{"compound": "thermal ALD of Ni2Al3 on Al-terminated Ni2Al3(10-11) from Ni(dmap)2, then Al(CH3CH(CH2)CH3)3", "system": "doses: 10 Pa for 2 s then 100 Pa for 10 s, with 5 s purges, dmap: 1-dimethylamino-2-propoxide", "method": "a mean-field microkinetic model on rev-vdW-DF2 (worse than guessing on published processes)", "remark": "this model missed its lab check; growth from the precursor alone may be false; the precursor already loosens a ligand as it lands; the model has no sink for the precursor's carbon, so any that stays limits growth; saturation is unsure, as dense layers rebuild the surface; no growth of Ni2Al3, with solid Al2O3 favoured; that may be false, as this functional puts deposition too far uphill; the co-reactant alone keeps depositing its own metal", "net Al deposition per ALD cycle at 100 °C [atoms/nm²]": 0.00, "net Ni deposition per ALD cycle at 100 °C [atoms/nm²]": 0.00}
{"compound": "thermal ALD of NiAl on Al/Ni-terminated NiAl(110) from Ni(dmap)2, then Al(CH3)2Cl, then H2", "system": "doses: 10 Pa for 2 s then 100 Pa for 10 s then 100 Pa for 10 s, with 5 s purges, dmap: 1-dimethylamino-2-propoxide", "method": "a mean-field microkinetic model on optB88-vdW//rev-vdW-DF2 (worse than guessing on published processes)", "remark": "this model missed its lab check; growth from the precursor alone may be false; the model has no sink for the precursor's carbon, so any that stays limits growth; self-limited growth, with solid C favoured; the amount may depend on the film's assumed reach; not yet steady; growth that counts as self-limited may still rise with the dose", "net Al deposition per ALD cycle at 300 °C [atoms/nm²]": 26, "net Ni deposition per ALD cycle at 300 °C [atoms/nm²]": 23}